First-principles data

Y4SbTe3 [Cmmm]; OFR2 (remark: doubtful: it includes the strain energy of another functional's geometry); enthalpy of formation -1.44 eV per atom